Computed values

monoclinic ordered CrAl<sub>0.5</sub>In<sub>0.5</sub>Se<sub>3</sub> [Cm]
functional: SevenNet-0 (machine-learned potential)
remark: doubtful: it includes the strain energy of another functional's geometry
energy of mixing from CrAlSe3 and CrInSe3 in the Cmc21 structure: 10.53 meV/atom